Simulation summary

compound & space group & system & functional & result \\
\hline
PbMgNiO$_{4}$ & Imma, orthorhombic & - & r2SCAN+U & calculated energy band gap 1.0 eV \\
V$_{5}$MoGe$_{2}$ & P-4m2, tetragonal & - & r2SCAN & 450 nm reflectance 58 %; 550 nm reflectance 61 %; 633 nm reflectance 60 %; 650 nm reflectance 60 % \\
Zr$_{2}$BS & R-3m, rhombohedral & - & r2SCAN & worst-axis ρ$_{0λ}$ 39.9 ×10⁻¹⁶ Ω m² \\
Ca$_{2}$LaGaO & P4/mmm, tetragonal & - & r2SCAN & density of states at the Fermi energy 0.16 per eV per atom \\
ScMg$_{2}$Ru & Immm, orthorhombic & - & r2SCAN & imaginary part of the interband dielectric function at 0.5 eV 9.9; imaginary part of the interband dielectric function at 0.75 eV 18; imaginary part of the interband dielectric function at 1 eV 24; imaginary part of the interband dielectric function at 1.25 eV 34; imaginary part of the interband dielectric function at 1.5 eV 35; imaginary part of the interband dielectric function at 2 eV 20 \\
Sr3LaTa3O12 & R3m & - & r2SCAN & valence-band separation E$_{v1}$ − E$_{v2}$ 0.00 eV \\
Sn(SeO$_{3}$)$_{2}$ & Pa-3, cubic & recoil-free γ-ray resonance absorption by tin-119 & r2SCAN & Sn IS vs. CaSnO$_{3}$ or SnO$_{2}$ 0.00 mm/s; Sn Mössbauer ΔE$_{Q}$ -0.08 mm/s; EFG tensor eigenvalue V$_{zz}$ for Sn 1.02 ×10²¹ V/m²; η of the EFG at Sn 0.00 \\
HgPuH2Cl8 & P-1 & - & r2SCAN+rVV10 & 300 K effective density of valence-band states N$_{V}$ 3.6e+20 per cm³; energy offset ΔE to the next same-spin valence band 0.00 eV; E$_{VBM}$ − E$_{VBM}$(opposite spin) 0.30 eV \\
K$_{6}$Na$_{14}$MgTl$_{18}$ & Pm-3, cubic & - & r2SCAN & ΔH$_{f}$ -0.2 eV atom⁻¹ \\
Na$_{3}$ReO$_{5}$ & P3$_{1}$21, trigonal & - & r2SCAN & Re–O nearest-neighbor distance 1.77 Å; Na–O nearest-neighbor distance 2.30 Å \\
Ca$_{4}$BiNTe & Cmcm, orthorhombic & - & r2SCAN+rVV10 & average volume of calcium atoms by Bader partitioning 14.5 Å^3; average volume of bismuth atoms by Bader partitioning 55.4 Å^3; average volume of nitrogen atoms by Bader partitioning 19.2 Å^3; average volume of tellurium atoms by Bader partitioning 50.7 Å^3 \\
filled skutterudite BaPt$_{4}$Ge$_{12}$ & - & - & r2SCAN & 450 nm reflectance 50 %; 550 nm reflectance 43 %; 633 nm reflectance 45 %; 650 nm reflectance 48 % \\